Calculated properties

According to r2SCAN, the Σ27 (115)[1-10] symmetric tilt grain boundary in fluorite CoSi2 (remark: not checked against measurements) has a grain boundary energy (γgb) of 1.017 J/m² and an excess volume per area, ΔV/A of 0.32 Å.
According to CCSD(T)//PBE0-D3(BJ), the gas-phase reaction Se(OSiMe3)2 → Se(OSiMe3) + OSiMe3 (remark: not checked against measurements) has a reaction enthalpy for bond cleavage at 298 K of 301.2 kJ/mol.
According to ωB97X-D3(BJ), the transition state of the gas-phase protolysis SiH3N(CH3)2 + CH3OH → SiH3OCH3 + HN(CH3)2 (singlet path) has an imag. freq. (abs. value) of 1136 cm⁻¹ and an overall charge on the first reactant's atoms by Hirshfeld (stockholder) partitioning of 0.08 e.
At the HISS level, N on O's site in amorphous In-Ga-Zn oxide (In:Ga:Zn = 4:1:1) (at an O site originally bonded to In at 2.05 Å, In at 2.18 Å, In at 2.26 Å, In at 2.46 Å) (remark: a learned potential made the glass; not checked against measurements, and a related check on crystals missed; one site in one model) shows a (+/-) thermodynamic transition level below the conduction band edge of 0.84 eV and a (+/-) thermodynamic transition level above the valence band edge of 2.26 eV.
At the PBE0-D3(BJ)//ωB97X-D3(BJ) level, the gas-phase abstraction Ru(C6H6)(chd) + CH3 → Ru(cyclo[CH2CHCHCHCHCH])(C6H6) + CH4 (chd: 1,3-cyclohexadiene) (remark: the same calculation in ωB97M-V missed its lab check on transition metals' reaction enthalpies) shows a molar reaction enthalpy ΔrH at T = 298 K of -78.8 kJ/mol.
According to optB88-vdW//rev-vdW-DF2, SiCl₂F(ads) → SiClF(ads) + Cl(ads) on Si-terminated TaSi₂(10-12) (remark: the same calculation in rev-vdW-DF2 missed its lab check) has an activation energy from the adsorbed reactant of 0.20 eV.
According to ωB97M-V with measured sublimation enthalpies, the reaction MoO2I2(g) + 2 NH3(g) → Mo(s) + N2(g) + 2 H2O(g) + 2 HI(g) (remark: this method missed its lab check) has a ΔH_298K for the reaction of -0.07 eV.
According to ωB97M(2)//PBE0-D3(BJ), the gas-phase reaction GeH3(SiMe3) → GeH2 + SiHMe3 (remark: not checked against measurements) has a ΔH(298 K) of reaction of 165.4 kJ/mol.
At the r²SCAN+rVV10 level, a Si atom (in H9NSi3; bonded to 3 H and N) of reacted trisilylamine (rearranged) on bare MgO (100) substrate (at a coverage of 0.71/nm²) (remark: other products may be lower) shows a d_min(Si–H) of 1.48 Å, a longest Si–H bond of 1.50 Å, a Si–N bond length of 1.72 Å and a height above the topmost non-hydrogen atom of the adsorbate-free surface of 3.1 Å.
According to RPBE on rescaled rev-vdW-DF2 geometries, the C_Ni defect at a site 4.0 Å under the (111) surface of ferromagnetically ordered Ni (C moves off-site on relaxation) (remark: the same calculation in rev-vdW-DF2 missed its lab check on pure metals) has a substitution energy E_sub with μ_C = E(CH₄) − 2 E(H₂) in the gas phase and μ_Ni from FM bulk Ni of 3.41 eV.
According to optB88-vdW//rev-vdW-DF2, the NHN adsorbate on Ir(211) (remark: the same calculation in rev-vdW-DF2 missed its lab check) has an E_f (vs. NH₃(g), H₂(g)) of 0.84 eV.
At the RPBE on rescaled rev-vdW-DF2 geometries level, In in place of one Nb atom 4.1 Å below the Si-terminated NbSi2(10-12) surface (remark: the same calculation in rev-vdW-DF2 missed its lab check on pure metals) shows a substitution energy of In for Nb (In referenced to gas-phase InH₃ minus 3/2 H₂, Nb to solid Nb) of 2.54 eV.